Computed values

HSE06+D3(BJ)//r²SCAN+rVV10 predicts that a 4-atom Mn cluster on the bare, p(2×2)-reconstructed Si(100) surface with buckled dimers (most stable configuration found, no reaction with the surface) (remark: the same calculation in r2SCAN+rVV10 missed its lab check; includes a change of depth between the clusters; its magnetic state differs between methods; the flat form isn't level) has a reaction energy for dissociation into adsorbed fragments of 2 and 2 atoms of 0.42 eV.

r²SCAN+rVV10 predicts that a 4-atom Pt cluster on hydroxylated monoclinic HfO2(-111), with 2.3 terminal OH and 2.3 bridging OH per nm² (lowest form found, unreacted with the surface) (remark: this method missed its lab check; rests on an intact structure that is metastable against reacting with the surface) has a reaction energy for dissociation into adsorbed fragments of 2 and 2 atoms of 3.00 eV.

DFT (PBEsol) gives a 4-atom Pd cluster on θ-TaN(0001), with a full layer of NH in the places of the next N (lowest form found, unreacted with the surface) (remark: the same calculation in r2SCAN+rVV10 missed its lab check; rests on an intact structure that is metastable against reacting with the surface; an idealized termination) a reaction energy for dissociation into adsorbed fragments of 2 and 2 atoms of 2.59 eV.

rev-vdW-DF2 gives a 4-atom Sn cluster on bare wurtzite ZnO(10-10) (lowest form found, unreacted with the surface) (remark: the same calculation in r2SCAN+rVV10 missed its lab check) a reaction energy for dissociation into adsorbed fragments of 2 and 2 atoms of 1.08 eV.